{"formula": "(101̄1)-oriented Ca₂Zn₁₆Al surface", "sg": "No. 160", "xc": "r2SCAN", "remark": "on the CaZn2 side of (10−11), next to Al, Ca and Zn", "dissociation barrier of adsorbed N₂ (r2SCAN) [eV]": 2.07, "r2SCAN N₂(g) dissociative chemisorption barrier [eV]": 1.79, "r2SCAN dissociative adsorption energy of N₂ (adjacent fragments) [eV]": -0.40, "transition-state energy E_TS for dissociative adsorption of N₂ (r²SCAN) [eV]": 1.790}
{"formula": "LiMn₃O(PO₄)₃", "sg": "No. 11", "xc": "r2SCAN+U", "net magnetization [μ_B/atom]": 0.00}
{"formula": "wurtzite-derived Zn₂PN₃", "xc": "HSE06", "cell volume per atom [A^3/atom]": 10.5}
{"formula": "TlSc₄S₆", "sg": "No. 63", "xc": "r2SCAN+rVV10", "mass density [g cm⁻³]": 4.20, "E_compound − E_competing phases [meV per atom]": 80, "cohesive energy E_c [eV/atom]": 5.36, "D(E_F) [per eV per atom]": 0.26}
{"formula": "CuIn₂AsTe₂", "sg": "No. 119", "xc": "HSE06", "formation energy [eV/atom]": -0.40}
{"formula": "MgHgTe2", "sg": "I-42d", "xc": "HSE06+D3", "calculated minimum vertical gap between the valence and conduction bands [eV]": 1.77, "calculated energy gap including spin-orbit interaction [eV]": 1.48, "mass density [g cm⁻³]": 6.07, "E_compound − E_competing phases [meV per atom]": 45}
{"formula": "RbK₃Os₂O₆", "sg": "No. 147", "xc": "r2SCAN", "net magnetization [μ_B/atom]": 0.00}
{"formula": "BaGa₄O₇", "sg": "No. 15", "case": "Ga-site vanadium", "xc": "the study of a defect in HSE06 (with r2SCAN's lattice and size correction)", "donor level below the CBM (HSE06) [eV]": 1.52, "HSE06 trap depth of the deepest defect level, relative to the nearest band edge [eV]": 1.52}